Calculated properties

alpha-quartz SiO2 in P3_221, No. 154, S substitutional on O paired with a Zr substitutional on Si, net spin moment: 1 μB for charge +3, 0 μB for charge +2, metastable defect configuration for charge +2 | HSE06 (remark: it has rearranged away from the named sites; an unsure charge correction) | mass-weighted displacement ΔQ between charge states +3 and +2 10.30 amu^½ Å | largest shift in atomic position between the relaxed +3 and +2 charge states 0.68 Å
monoclinic HfO2 in P21/c, interstitial H next to interstitial O, net spin 1 μB at charge +2 and 0 μB at charge +1, in a metastable form at charge +1 | DD-r²SCAN (remark: the pair isn't bound at some charges; one charge is only metastable) | mass-weighted displacement ΔQ between charge states +2 and +1 6.27 amu^½ Å | largest shift in atomic position between the relaxed +2 and +1 charge states 0.85 Å
Si-I, substitutional Al dopant paired with a substitutional Sn dopant, spin-polarized, total moment 1 μB at charge state 0 and 0 μB at charge state -1 | DD-r²SCAN (remark: the pair isn't bound at some charges) | mass-weighted displacement ΔQ between charge states 0 and -1 1.21 amu^½ Å | largest shift in atomic position between the relaxed 0 and -1 charge states 0.06 Å
Cu2O in Pn-3m, interstitial H, net spin 1 μB at charge 0 and 0 μB at charge -1, in a metastable form at charge -1 | HSE06 | mass-weighted displacement ΔQ between charge states 0 and -1 2.34 amu^½ Å | largest shift in atomic position between the relaxed 0 and -1 charge states 0.09 Å